Simulation summary

With r2SCAN molecular dynamics, we obtain for one impact of a neutral 25 eV Ar atom on clean Si(100)-p(2×2) (buckled dimers) + 10.2 Cl/nm² (incident along the normal, aimed at a point 0.1 Å from the highest Si atom, on a line that passes 1.85 Å from Cl 1.0 Å above the top and 0.10 Å from Si at the top, slab at 0 K, depths below the host's highest atom, negative above it) (remark: one trajectory, not a mean) a distance from the projectile to the nearest atom at 53 fs of 2.48 Å, a distance from the projectile to the nearest atom at 77.9 fs of 2.87 Å, a distance from the projectile to the nearest atom at 101.9 fs of 3.32 Å and a distance from the projectile to the nearest atom at 125.9 fs of 3.94 Å.
With r2SCAN molecular dynamics, we obtain for one impact of a neutral 4 eV Xe atom on bare Pt(111) (incident at 45° from the normal, on a line that passes 0.70 Å from Pt at the top and 1.57 Å from Pt at the top, slab at 0 K, depths below the host's highest atom, negative above it) (remark: one trajectory, not a mean) a distance from the projectile to the nearest atom at 1.3 fs of 4.47 Å, a distance from the projectile to the nearest atom at 27.2 fs of 3.95 Å, a distance from the projectile to the nearest atom at 53.7 fs of 3.47 Å, a distance from the projectile to the nearest atom at 80.2 fs of 3.05 Å, a distance from the projectile to the nearest atom at 107.5 fs of 2.74 Å and a distance from the projectile to the nearest atom at 137.1 fs of 2.60 Å.
Calculations on one impact of a neutral 15 eV He atom on bare W(100) (incident along the normal, on a line that passes 0.70 Å from W at the top and 1.57 Å from W 1.5 Å below the top, slab at 0 K, depths below the host's highest atom, negative above it) with r2SCAN molecular dynamics (remark: one trajectory, not a mean) yield a distance from the projectile to the nearest atom at 16.6 fs of 2.19 Å, a distance from the projectile to the nearest atom at 24.4 fs of 2.22 Å, a distance from the projectile to the nearest atom at 32 fs of 2.34 Å, a distance from the projectile to the nearest atom at 42 fs of 2.97 Å and a distance from the projectile to the nearest atom at 49.4 fs of 3.71 Å.